First-principles data

formula, system, theory, remark, result
amorphous SiO₂ with a surface OH concentration of 4.1 per nm², "reaction O-H* + O-BCl2* → (O)2BCl* + HCl (later ligand exchange; following O-H* + BCl3 → O-BCl2* + HCl; the grafted B is bonded to one O and one OH of the surface), 1.45 nm² cell", rev-vdW-DF2//r²SCAN+rVV10, r2SCAN+rVV10 missed its lab check on barriers; one patch of a glass that a learned potential made, "energy barrier 0.51 eV; Ea,rev (from adsorbed products) 0.87 eV"
otherwise H-terminated Si(001)-(2×1), "reaction SiHCl3(g) → SiHCl2* + Cl* (dissociative adsorption) at neighbouring atoms of two dimers in one row (bare Si and bare Si), 2.36 nm² cell", HSE06-D3(BJ)//r²SCAN+rVV10, r2SCAN+rVV10 missed its lab check on barriers, Ea (relative to the adsorbed state) 0.36 eV; transition-state energy relative to the separated reactants -0.23 eV; activation energy of the reverse reaction 2.58 eV; effective energy barrier (largest climb from any state to any later state on the path) 0.36 eV
a-Si₃N₄ with 4.3 NH₂/nm² and 4.3 NH/nm², "reaction NH2* + aniline → NHPh* + NH3, 1.16 nm² cell", HSE06-D3(BJ)//r²SCAN+rVV10, r2SCAN+rVV10 missed its lab check on barriers; its edge-sharing tetrahedra may be unusually reactive; one patch of a glass that a learned potential made; the adsorbed and transition states count from slightly different forms of the surface; the slab has a lower form, activation energy Ea referenced to the adsorbed state 1.83 eV
Si₀.₅Ge₀.₅(100)-(2×1):H surface (one H per dimer atom), "reaction Si-H* + HfCl4 → Si-HfCl3* + HCl (ligand exchange on a hydrogen-ended surface), 1.22 nm² cell", r²SCAN+rVV10, not checked against measurements; one random arrangement of the alloy, "Ea (relative to the adsorbed state) 1.66 eV; transition-state energy relative to the separated reactants 1.19 eV; Ea,rev (from adsorbed products) 0.21 eV; Ea,overall incl. desorption (largest energy increase from any state to a later one) 1.88 eV"